Computed values

crystal, symmetry, method, formation energy [eV per atom]
KNa2Cl3, "Immm, #71", PBEsol, -1.9